Simulation summary

S at the Σ9 symmetric tilt grain boundary with [1-10] tilt axis and (221) habit plane in fcc Ir, substituting on the most compressed Ir site, one solute atom per 0.89 nm² by DFT-r2SCAN (remark: this method missed its lab check) => segregation energy from a substitutional site in bulk Ir (negative if bound) -0.21 eV